{"compound": "aqueous cleavage of the Si-Si bond of SiH2(OH)-SiH2BH3⁻ (a cluster model of boron-doped silicon) by HF2⁻", "system": "3 further explicit waters, etchant at 1 mol/L, associative path", "method": "PBE0-D3(BJ)/SMD//B3LYP-D4", "remark": "this method missed its lab check; no saddle was found, so a constrained structure stands in for it; continuum solvation is poor at so high a charge", "Gibbs energy of the first transition state relative to the separated reactants (Si-F forms, 25 °C) [kJ/mol]": 56.1}
{"compound": "aqueous cleavage of the Si-O bond of Si(OH)3-OAs(OH)2 (a cluster model of arsenic-doped oxide) by water (helped by H3PO4)", "system": "3 further explicit waters, etchant at 1 mol/L, associative path", "method": "r2SCAN-D4/SMD//B3LYP-D4", "remark": "this method missed its lab check; in ωB97M-V/SMD it lies below a neighboring minimum, so is no barrier from that side", "Gibbs energy of the first transition state relative to the separated reactants (Si-O forms, 25 °C) [kJ/mol]": 51.1}
{"compound": "Si-H bond cleavage in Si(GeH3)2F-H (a cluster model of SiGe) by F⁻ in aqueous solution", "system": "3 further explicit waters, etchant at 1 mol/L, associative path", "method": "r2SCAN-D4/SMD//B3LYP-D4", "remark": "this method missed its lab check; no saddle was found, so a constrained structure stands in for it", "Gibbs energy of the first transition state relative to the separated reactants (Si-F forms, 25 °C) [kJ/mol]": 31.4}
{"compound": "the aqueous oxidation of the Si-Ge bond of SiH(SiH3)2-GeH3 (a cluster model of SiGe) by H2O2", "system": "3 further explicit waters, etchant at 1 mol/L, multistep oxidation", "method": "LC-ωPBE-D3(BJ)/SMD//B3LYP-D4", "remark": "this method missed its lab check; in ωB97M-V/SMD it lies below a neighboring minimum, so is no barrier from that side", "Gibbs energy of the first transition state relative to the separated reactants (Si-O forms and 2 H transfers, 25 °C) [kJ/mol]": 108.0}
{"compound": "the aqueous cleavage of the Ge-Ge bond of GeHF2-GeH3 (a cluster model of germanium) by HF", "system": "3 further explicit waters, etchant at 1 mol/L, associative path", "method": "PBE0-D3(BJ)/SMD//B3LYP-D4", "remark": "this method missed its lab check; in ωB97M-V/SMD it lies below a neighboring minimum, so is no barrier from that side", "Gibbs energy of the first transition state relative to the separated reactants (Ge-F forms and H transfer, 25 °C) [kJ/mol]": 27.2, "Gibbs energy of the third transition state relative to the separated reactants (H transfer, 25 °C) [kJ/mol]": 152.0}
{"compound": "Ge-Ge bond oxidation by HO2⁻ in water (Ge cluster model GeH(GeH3)F-GeH3)", "system": "3 further explicit waters, etchant at 1 mol/L, multistep oxidation", "method": "PBE0-D3(BJ)/SMD//B3LYP-D4", "remark": "this method missed its lab check; no saddle was found, so a constrained structure stands in for it; in ωB97M-V/SMD it lies below a neighboring minimum, so is no barrier from that side", "Gibbs energy of the first transition state relative to the separated reactants (Ge-O forms, 25 °C) [kJ/mol]": 18.9}
{"compound": "aqueous etch step in which H2O, aided by ethylenediamine (en), breaks the Ge-Si bond of the SiGe model cluster GeH2(SiH3)-SiH3", "system": "3 further explicit waters, etchant at 1 mol/L, direct path with no adduct", "method": "PBE0-D3(BJ)/SMD//B3LYP-D4", "remark": "this method missed its lab check; no saddle was found, so a constrained structure stands in for it", "Gibbs energy of the first transition state relative to the separated reactants (Ge-O forms and Ge-Si breaks, 25 °C) [kJ/mol]": 141.5}
{"compound": "wet-etch reaction in which aqueous HF2⁻ breaks the Si-Si bond of silicon modeled as a SiF3-SiH3 cluster", "system": "3 further explicit waters, etchant at 1 mol/L, associative path", "method": "ωB97M-V/C-PCM//B3LYP-D4", "remark": "this method missed its lab check; in ωB97M-V/SMD it lies below a neighboring minimum, so is no barrier from that side", "Gibbs energy of the first transition state relative to the separated reactants (Si-F forms, 25 °C) [kJ/mol]": 18.5}
{"compound": "aqueous Si-O scission with H2O2 as the etching species (no O-O cleavage, Si(OH)2F-OSiH3 cluster for SiO2)", "system": "3 further explicit waters, etchant at 1 mol/L, associative path", "method": "ωB97M-V/C-PCM//B3LYP-D4", "remark": "this method missed its lab check; in ωB97M-V/SMD it lies below a neighboring minimum, so is no barrier from that side", "Gibbs energy of the first transition state relative to the separated reactants (Si-O forms and H transfer, 25 °C) [kJ/mol]": 49.9}
{"compound": "Ge-H oxidation in Ge(SiH3)F2-H (SiGe model cluster) by CH3COOOH(aq)", "system": "3 further explicit waters, etchant at 1 mol/L, multistep oxidation", "method": "PBE0-D3(BJ)/SMD//B3LYP-D4", "remark": "this method missed its lab check; in ωB97M-V/SMD it lies below a neighboring minimum, so is no barrier from that side", "Gibbs energy of the first transition state relative to the separated reactants (Ge-O forms and H transfer, 25 °C) [kJ/mol]": 27.9}
{"compound": "aqueous cleavage of the Si-N bond of Si(SiH3)(NH2)2-NHSiH3 (a cluster model of silicon-rich nitride) by HF", "system": "3 further explicit waters, etchant at 1 mol/L, associative path", "method": "ωB97M-V/C-PCM//B3LYP-D4", "remark": "this method missed its lab check; in ωB97M-V/SMD it lies below a neighboring minimum, so is no barrier from that side", "Gibbs energy of the first transition state relative to the separated reactants (Si-F forms, 25 °C) [kJ/mol]": 13.2, "Gibbs energy of the second transition state relative to the separated reactants (2 H transfers, 25 °C) [kJ/mol]": 5.7, "Gibbs energy of the fourth transition state relative to the separated reactants (H transfer, 25 °C) [kJ/mol]": -11.1, "Gibbs energy of the sixth transition state relative to the separated reactants (Si-N breaks, 25 °C) [kJ/mol]": -12.8}
{"compound": "aqueous cleavage of the Si-O bond of SiH(OH)2-OSiH3 (a cluster model of hydrogen silsesquioxane) by water (helped by H3PO4)", "system": "3 further explicit waters, etchant at 1 mol/L, associative path", "method": "ωB97M-V/SMD//B3LYP-D4", "remark": "this method missed its lab check; in ωB97M-V/SMD it lies below a neighboring minimum, so is no barrier from that side", "Gibbs energy of the first transition state relative to the separated reactants (Si-O forms, 25 °C) [kJ/mol]": 53.8, "Gibbs energy of the second transition state relative to the separated reactants (H transfer, 25 °C) [kJ/mol]": 81.5, "Gibbs energy of the third transition state relative to the separated reactants (Si-O breaks and H transfer, 25 °C) [kJ/mol]": 79.1}